Calculated properties

elementary step CHNH* + * → HCN* + H* on tetragonal MoSi2(112) with Si termination
functional: harmonic transition-state theory on r2SCAN+rVV10//rev-vdW-DF2
remark: the same calculation in rev-vdW-DF2 missed its lab check on barriers; the surface itself rearranges
log₁₀(k_−1/s⁻¹), reverse step, per site with θ = 1 for each reacting adsorbate, T = 300 °C: -0.1